Calculated properties

With HSE06 at r2SCAN's lattice, we obtain for Bi on Si's site next to interstitial N in diamond cubic Si [Fd-3m] (charge 0, Cs symmetry, local vibrational mode: the 3rd highest of 3, mostly of atoms other than the defect's N) a harmonic frequency calculated in the 64-atom host supercell with one k-point of 596 cm-1. With RPBE at r2SCAN's lattice, we obtain for F(O)–Ge(Si) in α-quartz SiO2 [P3221, no. 154] (charge 0, C1 symmetry, local vibrational mode: the only one, mainly a stretch of Si-F, in a phonon gap) (remark: its lab check passed, but had no case like this) a harmonic vibrational wavenumber of 916 cm-1.